Calculated properties

| Formula | Space group | Method | Modulus of rigidity [GPa] | Elastic modulus [GPa] |
|---|---|---|---|---|
| 1T-PtSe2 | P-3m1 | r2SCAN+rVV10 | 30 | 75 |
| NaNi5As3 | No. 63 | DFT (r2SCAN) | 49 | 129 |
| ZrCu5B2 | Immm | DFT (r2SCAN) | 88 | 228 |
| Zn7Ta8WO28 | No. 1 | DFT (r2SCAN) | 54 | 141 |
| Ti2TaSe4 | C2/m | DFT (r2SCAN) | 49 | 123 |
| Y4Ni4Ga | No. 12 | DFT (r2SCAN) | 23 | 62 |
| Sr5Bi3 | No. 193 | DFT (PBEsol) | 21 | 51 |
| Na2SnSe3 | P21/c | DFT (r2SCAN) | 9 | 23 |
| ordered Sc0.5Al0.5N | No. 33 | r2SCAN+rVV10 | 65 | 171 |
| CsCr5S8 | No. 12 | DFT (r2SCAN) | 40 | 100 |
| Bi4SeS2 | R-3m | r2SCAN+D4 | 16 | 42 |
| Al2SeO6 | No. 136 | DFT (r2SCAN) | 157 | 384 |
| Zr3GaC | No. 221 | DFT (r2SCAN) | 81.7 | 206 |
| Fe7Co4Ga | No. 12 | DFT (r2SCAN) | 105 | 267 |
| La3Pt8Ga3 | No. 12 | DFT (r2SCAN) | 36 | 99 |
| Ag2SiF6 | No. 12 | r2SCAN+rVV10 | 9 | 24 |
| BaMg9Rh2 | No. 141 | DFT (r2SCAN) | 25 | 63 |
| scheelite-type LuVO4 | I41/a | DFT (r2SCAN) | 67 | 177 |
| Hf3HgC | No. 63 | DFT (r2SCAN) | 94 | 234 |
| LiCuP | No. 12 | DFT (r2SCAN) | 37 | 95 |
| Ti3Ni4Al2 | No. 164 | DFT (r2SCAN) | 57 | 154 |
| Hf2Zr2N3 | R-3m | DFT (r2SCAN) | 141 | 350 |
| TiNbAs | No. 62 | DFT (r2SCAN) | 90 | 228 |
| InB3O6 | No. 72 | DFT (r2SCAN) | 61 | 162 |